Simulation summary

Formula	Space group	Case	Theory	Separation between the vanadium atom and each of its 4 nearest arsenic atoms [angstrom]
zinc-blende InAs	F-43m, no. 216	vanadium substitutional on In, uncharged, 2 unpaired e⁻	r2SCAN	2.50